Calculated properties

Calculations on a Hg atom occupying an In lattice site in monoclinic ScInF4 (space group C2/c, No. 15) (substituted fraction x = 1/6) with DFT (r2SCAN) yield a lattice constant a of 13.59 Å, a lattice constant b of 5.226 Å, a lattice constant c of 5.705 Å, a mean distance from the doped site to its 4 nearest neighbours of 2.874 Å and a change in volume per atom of 0.470 %.
Calculations on Zn3SSeTe (space group Imm2) with DFT (PBEsol) yield a lattice constant a of 4.032 Å, a lattice constant b of 4.033 Å and a lattice constant c of 16.96 Å.
With DFT (r2SCAN), we obtain for WPd6Zn (space group P4/mmm) a lattice constant a of 3.887 Å and a lattice constant c of 7.776 Å.
Calculations on Ga substituting for B in AlB3N4 (space group P-43m) (1 in 12) with DFT (r2SCAN) yield a lattice constant a of 3.878 Å, a mean distance from the doped site to its 4 nearest neighbours of 1.888 Å and a change in volume per atom of 4.344 %.
With DFT (PBEsol), we obtain for Ru3Co4Ge2Si2 (space group P3m1) a lattice constant a of 3.930 Å and a lattice constant c of 10.39 Å.
Calculations on a Tl atom occupying a Pb lattice site (site 2 of 3) in monoclinic ordered PbSnSe0.75Te1.25 (space group Cm, No. 8) (with 25% thallium) with DFT (r2SCAN) yield a lattice constant a of 15.41 Å, a lattice constant b of 8.906 Å, a lattice constant c of 7.793 Å, a mean distance from the doped site to its 6 nearest neighbours of 3.268 Å and a change in volume per atom of -1.241 %.
With DFT (r2SCAN), we obtain for a Bi atom occupying a Pt lattice site (site 3 of 3) in a sheet of ordered PtS1.5Se0.5 (substituted fraction x = 1/12) a lattice constant a of 3.600 Å, a lattice constant b of 12.46 Å, a height between the outermost atoms of 3.110 Å, a mean distance from the doped site to its 6 nearest neighbours of 2.735 Å and a change in area per atom of 1.314 %.
With DFT (r2SCAN), we obtain for hexagonal ZrNiCuAl (space group P-6m2, No. 187) a lattice constant a of 4.144 Å and a lattice constant c of 7.998 Å.
With DFT (r2SCAN), we obtain for a Br atom occupying a Se lattice site in a sheet of Bi2S2Se (substituted fraction x = 1/7) a lattice constant a of 4.113 Å, a height between the outermost atoms of 6.757 Å, a mean distance from the doped site to its 6 nearest neighbours of 3.215 Å and a change in area per atom of 1.717 %.
Calculations on P substituting for S in GdTlS2 (space group R-3m) (25% P) with DFT (PBEsol) yield a lattice constant a of 4.027 Å, a lattice constant c of 21.28 Å, a mean distance from the doped site to its 3 nearest neighbours of 2.798 Å and a change in volume per atom of -2.569 %.
With DFT (r2SCAN), we obtain for rhombohedral Ti5C4N (space group R-3m, No. 166) a lattice constant a of 3.048 Å and a lattice constant c of 37.29 Å.
With DFT (PBEsol), we obtain for Pb substituting for In (site 3 of 3) in In3N2P (space group Cmc21) (1 in 12) a lattice constant a of 3.765 Å, a lattice constant b of 19.69 Å, a lattice constant c of 6.040 Å, a mean distance from the doped site to its 2 nearest neighbours of 2.304 Å and a change in volume per atom of 1.738 %.